First-principles data

Crystal	Space group	Case	Method	Remark	E_f [eV]
stannite Cu2HgGeS4	-	Ge_Hg^{0} defect, under +1.5% of biaxial strain in the (001) plane, 32-atom cell, from the pure elements	r2SCAN meta-GGA	doubtful: it includes the strain energy of another functional's geometry	0.85
PtPdGeSi	Pm	V_Si^{0} defect (next to 2 Pd and 4 Pt), 32-atom cell, from the pure elements	DFT-LDA	-	1.53